{"formula": "Ag₄SbS₅", "sg": "I4/m, no. 87", "xc": "r2SCAN meta-GGA", "bulk modulus B [GPa]": 72}
{"formula": "AgAlSiSe₄", "sg": "I4̄, no. 82", "xc": "r2SCAN+rVV10", "bulk modulus B [GPa]": 39}
{"formula": "MnRh₆Pt", "sg": "P4/mmm, no. 123", "xc": "r2SCAN meta-GGA", "bulk modulus B [GPa]": 248}
{"formula": "LiPaAsN", "sg": "P4/nmm, no. 129", "xc": "r2SCAN meta-GGA", "bulk modulus B [GPa]": 95}
{"formula": "Zr₃RhPd₂Zn₃", "sg": "P6̄2m, no. 189", "xc": "r2SCAN meta-GGA", "bulk modulus B [GPa]": 141}
{"formula": "Sc₂ZrN₂", "sg": "R3̄m, no. 166", "xc": "r2SCAN meta-GGA", "bulk modulus B [GPa]": 138}
{"formula": "Mo₂MnGaN", "sg": "P4/mmm, no. 123", "xc": "r2SCAN meta-GGA", "bulk modulus B [GPa]": 208}
{"formula": "ScZr₅C₆", "sg": "C2/m, no. 12", "xc": "r2SCAN meta-GGA", "bulk modulus B [GPa]": 217}